First-principles data

Compound & System & Functional & Remark & Intrinsic activation barrier (referenced to the adsorbed reactants) [eV] & ΔETS vs. isolated reactants [eV] & Largest forward energy span between any two states of the reaction profile, including desorption [eV] \\
\hline
a-Si3N4 surface at coverages of 4.3 nm⁻² for NH2 and 4.3 nm⁻² for NH & etch step (*N)3Si(NH2) + HF(g) + NH3(g) → (*N)2SiF(NH2) + *NH + NH3(g) (HF breaking the Si-N back bond, with NH3 as the proton's relay), Si site with initial Si-N bond lengths of 1.73, 1.73, 1.79 and 1.79 Å, cleavage of the 1.79 Å bond, 1.16 nm² surface cell & rev-vdW-DF2//r2SCAN+rVV10 & r2SCAN+rVV10 missed its lab check on barriers; a higher saddle may lie on the way; a lower path may exist; its edge-sharing tetrahedra may be unusually reactive; one patch of a glass that a learned potential made; one site of one small amorphous model; other bonds change too; the saddle covers only a later part of the step; the surface is metastable, as it has a lower form & 0.97 & -0.45 & 1.09 \\